We ran the mean of r2SCAN and BEEF-vdW on O₂ on Rh(111) precovered with 1/4 ML O and found that its O₂ dissociation energy barrier ΔE‡ is 0.00 eV, its O₂ dissociative chemisorption energy is -2.80 eV and its WF before O₂ adsorption is 5.85 eV.